Computed values

r²SCAN+rVV10 predicts that ordered TlI0.5Cl0.5 (space group R3m) has a Tl–Cl nearest-neighbor distance of 3.18 Å and a Tl–I nearest-neighbor distance of 3.46 Å.

r²SCAN+rVV10 gives Li3TeI (space group P21/m) a Li–Te nearest-neighbor distance of 2.70 Å and a Li–I nearest-neighbor distance of 2.77 Å.

r²SCAN+rVV10 gives Nd4Bi3 (space group I-43d) a Nd–Bi nearest-neighbor distance of 3.21 Å.

r²SCAN predicts that YbMo6S8 (space group R-3) has a Mo–S nearest-neighbor distance of 2.40 Å and an Yb–S nearest-neighbor distance of 2.71 Å.

r²SCAN+rVV10 predicts that ZnAu2GeTe4 (space group I-42m) has a Ge–Te nearest-neighbor distance of 2.65 Å, a Zn–Te nearest-neighbor distance of 2.67 Å and an Au–Te nearest-neighbor distance of 2.69 Å.

r²SCAN gives calcium lanthanum yttrium sulfide (CaLa2YS4) (space group P2/m) an Y–S nearest-neighbor distance of 2.79 Å, a Ca–S nearest-neighbor distance of 2.81 Å and a La–S nearest-neighbor distance of 2.93 Å.

r²SCAN+U predicts that CuZn4(TeO3)4Cl2 (space group P-1) has a Te–O nearest-neighbor distance of 1.89 Å, a Cu–O nearest-neighbor distance of 1.90 Å, a Zn–O nearest-neighbor distance of 1.92 Å and a Zn–Cl nearest-neighbor distance of 2.42 Å.

r²SCAN predicts that KNbSiO5 (space group C2/c) has a Si–O nearest-neighbor distance of 1.64 Å, a Nb–O nearest-neighbor distance of 1.93 Å and a K–O nearest-neighbor distance of 2.47 Å.

r²SCAN gives ScAsS (space group P4/nmm) an As–As nearest-neighbor distance of 2.60 Å and a Sc–S nearest-neighbor distance of 2.67 Å.

r²SCAN+rVV10 predicts that lanthanum yttrium antimonide (LaYSb) (space group I4/mmm) has an Y–Sb nearest-neighbor distance of 3.09 Å and a La–La nearest-neighbor distance of 3.15 Å.

r²SCAN predicts that Ba3Mg4Ag2 (space group C2/m) has a Mg–Ag nearest-neighbor distance of 2.74 Å, a Ba–Ag nearest-neighbor distance of 3.43 Å and a Ba–Mg nearest-neighbor distance of 3.59 Å.

r²SCAN gives sodium chromium plutonium nitride (NaCrPu2N4) (space group Cmcm) a Cr–N nearest-neighbor distance of 1.83 Å, a Pu–N nearest-neighbor distance of 2.28 Å and a Na–N nearest-neighbor distance of 2.78 Å.